First-principles data

When U₃O₆F in #71 is calculated with r²SCAN, the ρ_calc is 11.33 g/cm^3, the energy relative to competing phases is 23 meV per atom, the cohesive energy E_c is 7.06 eV per atom and the total DOS at the Fermi energy is 0.55 per eV per atom.

We ran r2SCAN+rVV10 on KCdAlSb₂ in #67 and found that its heat of formation is -0.4 eV per atom.

When Cs2AgLaCl6 in Fm-3m is calculated with r²SCAN, the net magnetization is 0.0 Bohr magnetons per atom.

When Tc3Pd in P63/mmc is calculated with r²SCAN, the ρ_calc is 11.64 g/cm^3, the energy relative to competing phases is -88 meV per atom, the cohesive energy E_c is 5.81 eV per atom and the total DOS at the Fermi energy is 0.40 per eV per atom.

We ran GGA-PBE on ScZn₁₂ in #139 and found that its ρ_calc is 6.90 g/cm^3, its energy relative to competing phases is -6 meV per atom, its cohesive energy E_c is 1.47 eV per atom and its total DOS at the Fermi energy is 0.21 per eV per atom.

We ran r²SCAN on YScPt in #62 and found that its average volume per atom is 23 Å³ per atom.

We ran r2SCAN+rVV10 on orthorhombic MnCoSi in Pnma and found that its net magnetization is 1.3 Bohr magnetons per atom.

When Mn₄CrSe₅ in #20 is calculated with r²SCAN, the current spin polarization P (maximized over direction) is 0.0 %, the maximal altermagnetic spin-splitting energy is 0.00 eV, the average AM spin splitting is 0.000 eV and the energy of the lowest non-altermagnetic order relative to the lowest altermagnetic order is -30.0 meV per magnetic atom.